[PBEsol+D3] AlBaInSe2Te2 in Ama2, no. 40 (remark: doubtful: it includes the strain energy of another functional's geometry): excess enthalpy over a mechanical mixture of Cccm BaAl2Se2Te2 and Cccm BaIn2Se2Te2 = 3.656 meV atom⁻¹